Calculated properties

Li3NdSb2 (space group P-3m1) was studied in r²SCAN (remark: 4f moments left out), where its net spin moment equals 0.0 μB/atom.

Within r²SCAN, TeO3 (space group Pnma) is found to have a net spin moment of 0.0 μB/atom.

Within r²SCAN, Sc2TiN3 (space group I4/mmm) is found to have a net spin moment of 0.0 μB/atom.

Ag2IrBr6 (space group P-31m) was studied in vdW-DF3-opt2, where its net spin moment equals 0.0 μB/atom.

Within r²SCAN, Mg2Rh5GeB2 (space group P4/mbm) is found to have a net spin moment of 0.0 μB/atom.

Sc2AsSe (space group R-3m) was studied in r²SCAN, where its net spin moment equals 0.0 μB/atom.

Within r2SCAN+rVV10, BaP2O6 (space group P21/c) is found to have a net spin moment of 0.0 μB/atom.

LiMgAgIn (space group F-43m) was studied in r²SCAN, where its net spin moment equals 0.0 μB/atom.

Within r2SCAN+rVV10, Ba2CaO2I2 (space group I4/mmm) is found to have a net spin moment of 0.0 μB/atom.

Mg2Hg2In (space group I4mm) was studied in r²SCAN, where its net spin moment equals 0.0 μB/atom.

Li2AgSb (space group F-43m) was studied in r2SCAN+rVV10, where its net spin moment equals 0.0 μB/atom.

Y3HgInBr12 (space group C2) was studied in r2SCAN+rVV10, where its net spin moment equals 0.0 μB/atom.

Within r2SCAN+rVV10, In2TaBrF6 (space group P-3) is found to have a net spin moment of 0.0 μB/atom.

Within r²SCAN, Au3Cd5 (space group I4/mcm) is found to have a net spin moment of 0.0 μB/atom.

Y2NiAs2 (space group P63/mmc) was studied in r²SCAN, where its net spin moment equals 0.0 μB/atom.

CaOsBeH6 (space group P3m1) was studied in GGA-PBE, where its net spin moment equals 0.0 μB/atom.

Within r²SCAN, CsPb7 (space group R-3m) is found to have a net spin moment of 0.0 μB/atom.

Within r²SCAN, RbYH4 (space group R-3m) is found to have a net spin moment of 0.0 μB/atom.

ScAu2 (space group I4/mmm) was studied in r²SCAN, where its net spin moment equals 0.0 μB/atom.

Within r2SCAN+rVV10, Cs2AuScI6 (space group P4/mmm) is found to have a net spin moment of 0.0 μB/atom.

Within r²SCAN, Th3IrBe2Al3 (space group P-62m) is found to have a net spin moment of 0.0 μB/atom.

Within r2SCAN+rVV10, Pd2AsSe3 (space group P21) is found to have a net spin moment of 0.0 μB/atom.

Bi4S3Br6 (space group P31m) was studied in r2SCAN+D4, where its net spin moment equals 0.0 μB/atom.

Na5PS4Cl2 (space group Amm2) was studied in r2SCAN+rVV10, where its net spin moment equals 0.0 μB/atom.